First-principles data

## Na2Fe2OSe2 [I4/mmm], spins up-down-up-down
DFT-HSE06 results
total magnetic moment per atom: 0.0 μ_B/atom

## Fe9Al2Pt [P-3m1, no. 164], with the lattice vectors of Fe9Al2In
DFT-PBEsol results
total magnetic moment per atom: 1.7 μ_B/atom